Computed values

According to r2SCAN, (111) cleavage through a layer of substitutional Ag on Al sites in Al (space group Fm-3m) (3.63 Ag atoms/nm² (1 per 4 primitive surface cells), charge-neutral supercell, cleaved between atomic layers 2.30 Å apart) (remark: this method missed its lab check) has a change in relaxed cleavage energy per silver atom (energy of segregation from the crystal to the cleaved surface, negative means embrittlement) of -0.32 eV and a relative shift of the relaxed separation work from the pure-crystal value of -9.7 %.
At the RPBE on rescaled PBEsol geometries level, (0001) cleavage through a layer of substitutional Ag on Co sites in Co (space group P6_3/mmc) (4.78 Ag atoms/nm² (1 per 4 primitive surface cells), charge-neutral supercell, cleaved between atomic layers 1.98 Å apart) (remark: the same calculation in PBEsol missed its lab check) shows a change in relaxed cleavage energy per silver atom (energy of segregation from the crystal to the cleaved surface, negative means embrittlement) of -1.34 eV and a relative shift of the relaxed separation work from the pure-crystal value of -25.8 %.